First-principles data

Ta5Pt [C2/m] by N12 => volume 17.2 A^3/atom
Al1 N3 Sc1 Y1 [#12] by r2SCAN+SOC => volume 11.5 A^3/atom
Ge2 Hg2 P3 Sb1 [#5] by mBEEF => volume 24.4 A^3/atom
P5 Ta3 [#63], under biaxial strain of +1.5% in the (010) plane by r2SCAN => volume 19.3 A^3/atom
Mo1 W1 [#65] by GAM => volume 15.8 A^3/atom
Cd2 Mg1 S1 Se1 Te1 [#8], under biaxial strain of +1% in the (001) plane by PET-OMat-S+D3(BJ) (machine-learned potential) => volume 28.7 A^3/atom
Mo1 V6 [#148], under biaxial strain of +1.5% in the (0001) plane by HSE06 => volume 13.3 A^3/atom
Ga1 La1 O1 Te2 [#29] by r2SCAN => volume 25.6 A^3/atom